Calculated properties

At the optB88-vdW//r2SCAN+rVV10 level, the reaction Ru(EtCp)(NC4H4) → C11H12NRu* + H* (by C-H scission, with the H going to the surface's N; Ru(EtCp)(NC4H4) = (ethylcyclopentadienyl)(pyrrolyl)ruthenium) on clean TiN(100) surface (1.16 nm² supercell) (remark: r2SCAN+rVV10 missed its lab check on barriers; a lower, reacted state exists; crowded by its periodic images) shows an activation barrier from the adsorbed state of 1.10 eV.
At the HSE06-D3(BJ)//r2SCAN+rVV10 level, the reaction WCl4* + H2 → WHCl3* + HCl on a-HfO2 (6.7 OH/nm²) after dissociative adsorption of WCl5 into WCl4* and Cl* (1.19 nm² supercell) (remark: not checked against measurements; one patch of a glass that a learned potential made) shows an activation barrier from the adsorbed state of 1.27 eV, a transition-state energy referenced to the reactants at infinite separation of 1.20 eV, an energy of the adsorbed products relative to the separated reactants of 0.85 eV, an energy of the separated products relative to the separated reactants of 1.32 eV and a ΔE_des (gaseous product) of 0.48 eV.
At the optB88-vdW//r2SCAN+rVV10 level, the reaction Mo(CO)5* + H2 → Mo(CO)4(H2)* + CO on methylated amorphous SiO2 (a model of SiOCH), with 2.8 Si-CH3 and 1.4 OH per nm², carrying the product of Mo(CO)6 → Mo(CO)5* + CO (1.45 nm² supercell) (remark: not checked against measurements; one patch of a glass that a learned potential made; the ligand could probably leave far faster unaided; the slab may have a lower form) shows an activation barrier from the adsorbed state of 1.41 eV and a transition-state energy referenced to the reactants at infinite separation of 1.26 eV.
According to r2SCAN+rVV10, the reaction [C5H14NSi]* + Ru(EtCp)2 → EtCp* + [C5H14NSi]Ru(EtCp)* (Ru(EtCp)2 = bis(ethylcyclopentadienyl)ruthenium) at a full inhibitor layer of (dimethylamino)trimethylsilane (bound by SiMe3(NMe2) → SiC5H14N* + ½ H2; 2.2 per nm²) on bare Ru(10-10) (0.92 nm² cell) (remark: not checked against measurements; from a constrained structure, not a true saddle; its electronic state is in doubt; r2SCAN+rVV10's magnetism here may be an artefact) has an activation barrier from the adsorbed state of 4.81 eV.
At the HSE06-D3(BJ)//r2SCAN+rVV10 level, the reaction Mo(PhEt)(PhEt·H)* + H2 → MoH(PhEt)* + PhEt·H2 on amorphous Ta2O5 with 4.7 OH per nm², carrying the product of O-H* + Mo(PhEt)2 → O-Mo(PhEt)(PhEt·H)* (1.27 nm² cell) (remark: not checked against measurements; a lower path may exist; a structure isn't fully relaxed; includes a rearrangement of the surface; its electronic state is in doubt; one patch of a glass that a learned potential made; the precursor's own reaction is doubtful; the reference surface isn't in its lowest form; the saddle may be that of another motion; the slab has a lower form; the surface rearranged as it relaxed) shows an activation barrier from the adsorbed state of 1.17 eV.
At the r2SCAN+rVV10 level, the reaction Mo(NtBu)2(NMe2)* + H2 → MoH(NtBu)(NHtBu)(NMe2)* on amorphous WO3 with 4.1 OH per nm² (a model of tungsten's native oxide), carrying the product of O-H* + Mo(NtBu)2(NMe2)2 → O-Mo(NtBu)2(NMe2)* + HNMe2 (1.46 nm² supercell) (remark: not checked against measurements; one patch of a glass that a learned potential made; the precursor's own reaction is doubtful) shows an activation barrier from the adsorbed state of 1.63 eV, a transition-state energy referenced to the reactants at infinite separation of 1.52 eV and an energy of the adsorbed products relative to the separated reactants of -0.21 eV.
According to optB88-vdW//r2SCAN+rVV10, the reaction SiH3Cl → SiH3* + Cl* (opening one of the surface's Si-Ge bonds) on Cl/Si0.5Ge0.5(100)-(2×1) (two Cl per dimer, one on each atom) (1.22 nm² supercell) (remark: r2SCAN+rVV10 missed its lab check on barriers; a lower path may exist; one random arrangement of the alloy) has an activation barrier from the adsorbed state of 2.23 eV and a transition-state energy referenced to the reactants at infinite separation of 1.96 eV.
At the HSE06-D3(BJ)//r2SCAN+rVV10 level, the reaction N-H* + Ir(MeCp)(chd) → N-Ir(MeCp)(chd·H)* (Ir(MeCp)(chd) = (1,3-cyclohexadiene)(methylcyclopentadienyl)iridium) on amorphous Si3N4 with 4.3 NH2 and 4.3 NH per nm² (1.16 nm² cell) (remark: r2SCAN+rVV10 missed its lab check on barriers; its edge-sharing tetrahedra may be unusually reactive; one patch of a glass that a learned potential made; the saddle may be that of another motion; the slab has a lower form) shows an activation barrier from the adsorbed state of 2.20 eV and a transition-state energy referenced to the reactants at infinite separation of 1.13 eV.
At the r2SCAN+rVV10 level, the reaction Ru(PhEt)(Et-chd) → Ru(PhEt)* + Et-chd (Ru(PhEt)(Et-chd) = (1-ethyl-1,4-cyclohexadiene)(ethylbenzene)ruthenium) on amorphous MoO3 with 4.1 OH/nm² (model of the native oxide on Mo) (1.46 nm² supercell) (remark: this method missed its lab check on barriers; a lower path may exist; from a constrained structure, not a true saddle; its electronic state is in doubt; one patch of a glass that a learned potential made) shows an activation barrier from the adsorbed state of 1.09 eV and a transition-state energy referenced to the reactants at infinite separation of -1.24 eV.
At the r2SCAN+rVV10 level, the reaction C4H10O3P* + H2O → BuPO3H2 + OH* at a full inhibitor layer of butylphosphonic acid (bound by BuPO3H2 → PC4H10O3* + H*; 3.8 per nm²) on bare TiSi2(001) in the C54 phase (1.57 nm² supercell) (remark: this method missed its lab check on layers' densities and losses; includes a rearrangement of the surface; the saddle may be that of another motion; the slab has a lower form) shows an activation barrier from the adsorbed state of 0.94 eV.
At the r2SCAN+rVV10 level, the reaction [C4H9S]* + MoCl5 → Cl* + [C4H9S]MoCl4 at a full inhibitor layer of butanethiol (bound by BuSH → C4H9S* + ½ H2; 5.0 per nm²) on Mo(110), with half a layer of O in threefold hollows (2×1) (1.82 nm² cell) (remark: not checked against measurements; an unconfirmed saddle; the adsorbed precursor is ionized, so this holds only at about one per cell) shows an activation barrier from the adsorbed state of 1.28 eV.
At the rev-vdW-DF2//r2SCAN+rVV10 level, the reaction O-H* + Ru(dmbd)(CO)3 → O-Ru(CO)3(dmbd·H)* (Ru(dmbd)(CO)3 = tricarbonyl(2,3-dimethylbutadiene)ruthenium) on Si(100)-(2×1) with one Si–OH and one Si–H per dimer and all Si–OH sites along the same edge of the row (1.18 nm² supercell) (remark: r2SCAN+rVV10 missed its lab check on barriers; the saddle may be that of another motion) shows an activation barrier from the adsorbed state of 1.36 eV and a transition-state energy referenced to the reactants at infinite separation of 0.73 eV.
At the optB88-vdW//r2SCAN+rVV10 level, the reaction C4H12NOSi* + H* → C4H13NOSi at a full inhibitor layer of bis(dimethylamino)dimethylsilane (bound by SiMe2(NMe2)2 + H* → SiC4H12N* + C2H7N; 2.8 per nm²) on Co native oxide surface model: wurtzite CoO(0001), 5.7 OH/nm², all bridging (1.40 nm² supercell) (remark: r2SCAN+rVV10 missed its lab check on layers' densities and losses; the saddle may be that of another motion; this method nearly closes the oxide's gap) shows an activation energy Ea of 1.34 eV.
According to optB88-vdW//r2SCAN+rVV10, the reaction O-H* + MoO2(acac)2 → O-MoO2(acac)* + Hacac (MoO2(acac)2 = bis(acetylacetonato)dioxomolybdenum) at a full inhibitor layer of bis(dimethylamino)dimethylsilane (bound by SiMe2(NMe2)2 + H* → SiC4H12N* + C2H7N; 1.8 per nm²) on amorphous Al2O3 surface with an OH density of 7.2 nm⁻² (1.11 nm² supercell) (remark: not checked against measurements; a higher saddle may lie on the way; an unconfirmed saddle; crowded by its periodic images; one patch of a glass that a learned potential made; the slab has a lower form) has an activation barrier from the adsorbed state of 0.80 eV.
According to optB88-vdW//r2SCAN+rVV10, the reaction MoO2Br2 → MoO2Br* + Br* on disordered RuO2 adlayer on Ru(0001) with surface OH coverage of 3.8 per nm² (model of native RuOx on Ru) (1.57 nm² supercell) (remark: r2SCAN+rVV10 missed its lab check on barriers; includes a change of the surface's moments; its electronic state is in doubt; one patch of a glass that a learned potential made; the adsorbed molecule has a nearly broken bond; the saddle may be that of another motion) has an activation barrier from the adsorbed state of 1.06 eV.
According to ωB97M-V//r2SCAN+rVV10, the reaction Mo(MeCp)(CO)(NO)* + H2 → Mo(MeCp)(CO)(NO)(H2) (which leaves the surface) on AlN(0001), with NH2 on three in four of the top Al atoms and NH3 on the rest, carrying the product of Mo(MeCp)(CO)2(NO) → Mo(MeCp)(CO)(NO)* + CO (1.00 nm² supercell) (remark: not checked against measurements; the polar slab has an unscreened field) has an activation barrier from the adsorbed state of 0.89 eV, a transition-state energy referenced to the reactants at infinite separation of 0.76 eV, an energy of the adsorbed products relative to the separated reactants of 0.00 eV, an energy of the separated products relative to the separated reactants of 0.67 eV and a ΔE_des (gaseous product) of 0.67 eV.
According to r2SCAN+rVV10, the reaction C2H5O* + H2O → EtOH + OH* at a full inhibitor layer of ethanol (bound by EtOH + OH* → C2H5O* + H2O; 4.5 per nm²) on hydroxylated (-111) surface of monoclinic ZrO2, with 4.5 bridging OH groups per nm² (1.33 nm² supercell) (remark: this method missed its lab check on layers' densities and losses; a lower path may exist) has an activation barrier from the adsorbed state of 0.90 eV and a transition-state energy referenced to the reactants at infinite separation of -0.38 eV.
At the optB88-vdW//r2SCAN+rVV10 level, the reaction Ru(acac)2(CO)2 → C12H13O6Ru* + H* (by C-H scission; Ru(acac)2(CO)2 = bis(acetylacetonato)dicarbonylruthenium) on bare Cu(111) (1.48 nm² cell) (remark: r2SCAN+rVV10 missed its lab check on barriers; the adsorbed molecule has a nearly broken bond) shows an activation barrier from the adsorbed state of 1.71 eV.
At the r2SCAN+rVV10 level, the reaction Mo(PhEt)(PhEt·H)* + H2 → MoH(PhEt)(PhEt·H)* + H* (with that H on an atom that held the fragment) on amorphous TiO2 with adsorbed O-Mo(PhEt)(PhEt·H)* (OH density 4.1 per nm²) from the addition of bis(ethylbenzene)molybdenum to O-H* with no gas-phase byproduct (1.46 nm² supercell) (remark: not checked against measurements; a lower path may exist; one patch of a glass that a learned potential made; the precursor's own reaction is doubtful) shows an activation barrier from the adsorbed state of 1.29 eV and a transition-state energy referenced to the reactants at infinite separation of 1.21 eV.
According to rev-vdW-DF2//r2SCAN+rVV10, the reaction C5H14NSi* → CH2* + C4H12NSi* at a full inhibitor layer of (dimethylamino)trimethylsilane (bound by SiMe3(NMe2) → SiC5H14N* + ½ H2; 2.0 per nm²) on bare W(110) (1.48 nm² cell) (remark: r2SCAN+rVV10 missed its lab check on layers' densities and losses) has an activation energy Ea of 0.16 eV.
At the rev-vdW-DF2//r2SCAN+rVV10 level, the reaction CoCp2 → C10H9Co* + H* (by C-H scission; CoCp2 = bis(cyclopentadienyl)cobalt) at a full inhibitor layer of butanethiol (bound by BuSH → C4H9S* + ½ H2; 6.1 per nm²), less one molecule per cell, on bare Co(0001) (1.47 nm² cell) (remark: not checked against measurements; a higher saddle may lie on the way; an unconfirmed saddle; its electronic state is in doubt) shows an activation barrier from the adsorbed state of 1.31 eV.
According to optB88-vdW//r2SCAN+rVV10, the reaction Mo(PhEt)2 → Mo(PhEt)* + PhEt (Mo(PhEt)2 = bis(ethylbenzene)molybdenum) on amorphous InGaZnO4 with 6.9 OH per nm² (1.16 nm² cell) (remark: r2SCAN+rVV10 missed its lab check on barriers; a lower path may exist; an electron probably moves on adsorption; crowded by its periodic images; one patch of a glass that a learned potential made; the slab has a lower form) has an activation barrier from the adsorbed state of 1.41 eV.
According to ωB97M-V//r2SCAN+rVV10, the reaction O-H* + RuCp2 → O-Ru(C5H5)* + CpH (RuCp2 = bis(cyclopentadienyl)ruthenium) on 4H-SiC(0001) slab with every top-layer silicon atom terminated by one OH group (0.98 nm² supercell) (remark: r2SCAN+rVV10 missed its lab check on barriers; a lower path may exist; on the hexagonally stacked one of this polytype's two terraces) has an activation barrier from the adsorbed state of 2.99 eV and a transition-state energy referenced to the reactants at infinite separation of 2.35 eV.